harmonic transition-state theory on optB88-vdW//rev-vdW-DF2 run on MoCl4(a) → MoCl3(a) + Cl(a) on the Mo(110) surface with a preadsorbed hydrogen density of 5.3 atoms/nm², supercell area of 1.12 nm² (remark: the same calculation in rev-vdW-DF2 missed its lab check on clean surfaces' barriers; the barrier may be too low, as DFT didn't follow the whole path; may be too fast, as any rise to the separated fragments isn't counted) finished: log10(sr) at 300 °C, with sr the reactive sticking coefficient without blocking by the layer = 0.0
harmonic transition-state theory on r2SCAN+rVV10//rev-vdW-DF2 run on the reaction Ru(dmbd)(CO)3* → Ru(CH3C(CH)C(CH2)CH3)(CO)3* + H* on Ru(0001) precovered with 7.5 H per nm², 1.59 nm² cell, dmbd: 2,3-dimethylbutadiene (remark: the same calculation in rev-vdW-DF2 missed its lab check on clean surfaces' barriers; DFT didn't follow the whole path; may be too fast, as any rise to the separated fragments isn't counted) finished: log10(sr) at 300 °C, with sr the reactive sticking coefficient without blocking by the layer = 0.0
harmonic transition-state theory on optB88-vdW//rev-vdW-DF2 run on the reaction Ti(C6H6)2* → Ti(cyclo[CCHCHCHCHCH])(C6H6)* + H* on Si-terminated C54-TiSi2(111) precovered with 15.4 Si per nm², 1.82 nm² cell (remark: the same calculation in rev-vdW-DF2 missed its lab check on clean surfaces' barriers; the barrier may be too high, as the path starts above the reactants' lowest state; the layer is metastable; the barrier may be too low, as DFT didn't follow the whole path) finished: log10 of the reaction probability per gas-surface collision at 300 °C = -0.1
harmonic transition-state theory on rev-vdW-DF2 run on decomposition of adsorbed HCl to Cl and H adatoms on Si-terminated tetragonal-phase MoSi2(112) already carrying 9.7 N adatoms per square nanometer, supercell area of 1.24 nm² (remark: this method missed its lab check on clean surfaces' barriers; the layer has a lower arrangement that the search missed; the barrier may be too high, as the path starts above the reactants' lowest state; the surface itself rearranges; may include a further rebuilding of the surface) finished: log10(sr) at 300 °C, with sr the reactive sticking coefficient without blocking by the layer = -2.9
harmonic transition-state theory on rev-vdW-DF2 run on reaction Rh(cod)(Cp)* → Rh(cod)* + (Cp)* on Rh(111) precovered with 5.1 H per nm², 1.57 nm² cell, cod: 1,5-cyclooctadiene (remark: this method missed its lab check on clean surfaces' barriers; the path may rise further; any barrier to entering the layer is left out; only an estimate, as no saddle converged; may be too fast, as any rise to the separated fragments isn't counted) finished: log10(sr) at 300 °C, with sr the reactive sticking coefficient without blocking by the layer = 0.0
harmonic transition-state theory on RPBE//rev-vdW-DF2 run on the reaction Ir(EtCp)(cod)* → Ir(cyclo[C(CHCH3)CHCHCHCH])(cod)* + H* on Ir(111) precovered with 3.7 NH per nm², 1.61 nm² cell, cod: 1,5-cyclooctadiene (remark: the search may have missed a lower arrangement of the layer; any barrier to entering the layer is left out; may be too fast, as any rise to the separated fragments isn't counted) finished: log10(sr) at 300 °C, with sr the reactive sticking coefficient without blocking by the layer = -20.7
harmonic transition-state theory on r2SCAN+rVV10//rev-vdW-DF2 run on the reaction Al(acac)Cl2* → Al(acac)Cl* + Cl* on Al-terminated θ-CuAl2(001), acac: acetylacetonate (remark: the same calculation in rev-vdW-DF2 missed its lab check on barriers) finished: log10 of the reaction probability per gas-surface collision at 300 °C = 0.0